Task: estimate the ωB97X-D3(BJ) result for the gas-phase silyl-transfer TS leading from the reactants TiBr4 and Si2Cl6 to the products Ti(SiCl3)Br3 and SiBrCl3 (singlet-state reaction).
Answer: Ti-Br distance (breaking bond) 2.61 Å, bond order (Mayer) of the Ti–Br bond undergoing cleavage 0.61, silicon–silicon separation in the breaking bond 2.74 Å, Mayer bond order of the breaking Si-Si bond 0.45, bond-forming Ti···Si distance 2.80 Å and Mayer bond order of the forming Ti-Si bond 0.41